DFT results

crystal	symmetry	theory	remark	ΔEf [eV atom⁻¹]	experiment
InGaO3	#155	WC	doubtful: it includes the strain energy of another functional's geometry	-1.73	-
Nb2Fe21C6	Fm-3m	DFT (PBE)	-	-0.02	-
HfTi2WO8	Imm2	DFT (PBEsol)	-	-2.92	-
In2TeSe	R3m	DFT (LDA)	-	-0.39	-
BaMnCoAs2	#119	vdW-DF-C09	doubtful	-0.62	-
gallium(III) antimonide (GaSb)	#119	PET-OMat-S (machine-learned potential)	-	0.03	GaSb (ZnS type, F-43m): formation enthalpy = -41.7 kJ/mol (298 K)
ScIrSb	#189	DFT (r2SCAN)	-	-0.84	-
ordered NiGe0.5Si0.5	#11	optB88-vdW	doubtful: it includes the strain energy of another functional's geometry	-0.35	-
Ba2NbTiO6	#123	revPBE	-	-2.97	-
PbCdSSe	R3m	LAK	doubtful: it includes the strain energy of another functional's geometry	-0.64	-
ordered Sb1.5P0.5As2Ga	#160	TPSS	doubtful: it includes the strain energy of another functional's geometry	-0.07	-
ordered Si2.5Ge0.5Sb4	#9	DFT (LDA)	-	0.32	-
Y3ScSi6N8O6	#8	DFT (r2SCAN)	doubtful: it includes the strain energy of another functional's geometry	-2.34	-
Nb2RuFe	#123	DFT (PBE)	-	-0.16	-
willemite-II trisilicon tetranitride	-	DFT (PBE)	-	-0.91	Si3N4 (phase not stated): formation enthalpy = -787.8 kJ/mol (298.15 K)
PbSrHf2O6	#121	revPBE	doubtful: it includes the strain energy of another functional's geometry	-2.90	-
ordered Ca0.5Sr0.5HfO3	#25	r2SCAN+rVV10	doubtful: it includes the strain energy of another functional's geometry	-3.61	-
InGa3Al2N6	#156	PET-MAD-S 1.6 (machine-learned potential)	-	-0.85	-
AuInPtSn	#216	DFT (PBE)	-	-0.14	-
Ti4AlC2Sb	P-6m2	DFT (PBE)	doubtful: it includes the strain energy of another functional's geometry	-0.71	-
TaNb2C3	#187	PET-MAD-S 1.6 (machine-learned potential)	-	-0.59	-
YAu2Si2	#139	BLYP	doubtful: it includes the strain energy of another functional's geometry	-0.39	-
PtPdNi2Si2	#156	DFT (PBEsol)	doubtful: it includes the strain energy of another functional's geometry	-0.51	-
La2CH2	#119	PET-OMAD-S (machine-learned potential)	-	-0.05	-
Sn2Al5	#139	DFT (PBEsol)	-	0.11	-
Sn4S2SeTe	Cmmm	PET-OMAD-S (machine-learned potential)	-	-0.37	-
Sn2CO6	#5	DFT (PBEsol)	-	-1.31	-
NbReS4	P-6m2	rev-vdW-DF2	-	-0.83	-
HfTa3	#187	RPBE	-	0.28	-
Hf5V4Fe11	#87	DFT (PBE)	-	-0.14	-
Hf3VO8	#115	DFT (PBE)	-	-3.03	-
NiAuCuAl	F-43m	WC	doubtful: it includes the strain energy of another functional's geometry	-0.23	-